Simulation summary

MPB, on r²SCAN with the gap of HSE06 gives γ-GaSe (remark: the shortest wavelength that was tried) a shortest anomalous-dispersion wavelength λ_min of a waveguide of 794 nm.